First-principles data

Crystal; Space group; Case; Functional; Cell volume per atom [Å3/atom]
LaIrCoO6; P312; at 4 GPa; GGA-PBEsol; 12